- Zr5HfN5 [C2/m, No. 12], (0 1 0)-oriented surface: GGA-PBEsol surface energy per unit area 1.72 J/m²
- BaSr4Ca11O16 [I4/mmm], (301) surface: r2SCAN meta-GGA surface energy per unit area 0.86 J/m²
- Fe6Ga5 [C2/m], (111) surface: r2SCAN meta-GGA surface energy per unit area 1.64 J/m²
- Cu2MgGeSe4 [I-42m], (001) surface: r2SCAN meta-GGA (remark: may be polar) surface energy per unit area 0.97 J/m²
- Al5V4 [C2/m, No. 12], (1 0 -1)-oriented surface: r2SCAN meta-GGA surface energy per unit area 1.85 J/m²
- InHf6N [R-3, No. 148], (21-31)-oriented surface: r2SCAN meta-GGA surface energy per unit area 1.87 J/m²
- AuHf [P4/nmm, No. 129], (0 0 1)-oriented surface: r2SCAN meta-GGA surface energy per unit area 1.49 J/m²
- Lu2AsTe [R-3m, No. 166], (10-17)-oriented surface: r2SCAN+rVV10 surface energy per unit area 0.99 J/m²